{"compound": "SrRh2B2N", "space_group": "I4/mmm", "system": "neutral B vacancy, 30-atom cell, from the pure elements", "method": "HSE", "remark": "doubtful: it includes the strain energy of another functional's geometry", "E_form [eV]": 4.56}
{"compound": "Hf2TaPt9", "space_group": "#123", "system": "V_Pt[0] (site 2 of 4), 24-atom simulation cell, with respect to the elemental phases", "method": "OFR2", "remark": "doubtful: it includes the strain energy of another functional's geometry", "E_form [eV]": 2.05}